First-principles data

Crystal & Space group & Theory & Result \\
\hline
Ca$_3$Y$_4$Te$_5$Cl$_8$ & C2/m, monoclinic & DFT-r2SCAN & enthalpy of formation -2.2 eV per atom \\
LiNdBi6 & Fm-3m & DFT-r2SCAN & volume 30 A^3/atom \\
ytterbium lutetium oxide YbLuO$_3$ & R3c, rhombohedral & DFT-r2SCAN & enthalpy of formation -3.6 eV per atom \\
RbCr2SbTe2 & P63/mmc & r2SCAN+rVV10 & maximum local magnetic moment 3.34 μB; saturation magnetic polarisation J$_s$ 0.00 T; magnitude of the spin polarization at the Fermi level 0.0 %; energy change from FM to the most stable non-FM ordering -62.5 meV per magnetic atom \\
Tl4(OCN)Cl3 & P4mm & DFT-HSE06 & computed smallest direct gap 3.20 eV \\
lanthanum nickel hydride La$_2$NiH$_6$ & P3m1, trigonal & r2SCAN with spin-orbit coupling & r2SCAN spin splitting at the valence band maximum 3 meV; CB-edge spin splitting Δ$_c$ from r2SCAN 32 meV; valley splitting at the valence band maximum (r2SCAN) 3 meV \\
Ta4ReRu3 & R-3m & DFT-PBE & mass per unit volume 15.63 g/cm3; ΔE vs. competing phases 4 meV atom⁻¹; cohesive energy (E$_{coh}$) 7.91 eV per atom; DOS at E$_F$ 0.83 per eV per atom \\
AtIBr & P$\bar{1}$, triclinic & r2SCAN+rVV10 & volume 44 A^3/atom \\